DFT results

RPBE+D3 run on SiC (P-6m2) (remark: doubtful: it includes the strain energy of another functional's geometry) finished: energy relative to the P3m1 structure = 1292 meV/atom